Computed values

When the Langmuir–Hinshelwood step MoCl$_{5}$* + BH$_{2}$* → MoCl$_{4}$* + BH$_{2}$Cl* on Mo(111) is calculated with optB88-vdW//rev-vdW-DF2 (remark: this method puts whole depositions too far uphill), the reaction energy with each species adsorbed separately is 0.29 eV.